DFT results

formula	space group	method	remark	largest phonon frequency in the Brillouin zone [cm^-1]
Ba(O2)3	C2/c	r2SCAN	may be too low, without LO-TO splitting	1389